Calculated properties

Crystal & Space group & Case & Functional & Remark & Result \\
\hline
α-Al2O3 & R-3c & C on O's site next to Mg on Al's site, charge 0, spin 1/2, about C1 symmetry, nucleus: Al with 6 O at 1.83 to 1.98 Å, 2.88 Å from the atom with the most spin & r²SCAN on HSE06 geometries & the sign means little, as η is near 1 & quadrupole coupling eQVzz/h of ²⁷Al 3.55 MHz \\
wurtzite AlN & #186 & Si$_\text{Al}$–Mg$_\text{Al}$ complex, charge +1, spin 1/2, about C1 symmetry, nucleus: Al with 4 N at 1.87 to 1.91 Å, 1.91 Å from the atom with the most spin & r²SCAN on HSE06 geometries & - & quadrupole coupling eQVzz/h of ²⁷Al 5.12 MHz; net spin on the atom (in its Voronoi cell) -0.004 electrons \\